Calculated properties

Calculations on a surface Pt atom (bonded to 9 Pt, and to Mo of the adsorbate; 0.1 Å above the adsorbate-free surface's top heavy atom; one of 2 alike) beside the adsorbed product of the step MoO2Cl* → MoO2* + Cl* (earlier: MoO2Cl2 dissociates at its bond to Cl) on bare Pt(111) (coverage 0.94 per nm²) with PBEsol ΔSCF on r2SCAN+rVV10 geometries (remark: its lab check passed, but had no case like this; the program warned about the relaxation's electronic state; the product may have lower forms) yield an EB(Pt 4f7/2) (EF = 0, calibrated to one experimental line) of 71.41 eV and a Pt 4f7/2 core-level shift with respect to the substrate line of 0.34 eV. With PBEsol ΔSCF on r2SCAN+rVV10 geometries, we obtain for a Pt atom (bonded to 8 C) of intact adsorbed Pt(MeCp)Me3 on clean α-Al2O3(0001) (0.73 nm⁻² coverage) (remark: its lab check passed, but had no case like this; its calibration, in a metal, may not carry over; less sure for a transition metal in a compound) a Pt 4f7/2 core-electron binding energy (CEBE) from the adsorbate-free substrate's vacuum level on a scale anchored to one measured line of 78.81 eV.